Calculated properties

According to r²SCAN+rVV10, the Ag(110)–ML WS2 interface has a VL shift on addition of the two-dimensional layer of 0.048 eV.
According to r²SCAN+rVV10, monolayer PbI2 on Ir(110) (remark: the sheet didn't stay whole) has a VL shift on addition of the two-dimensional layer of -0.684 eV.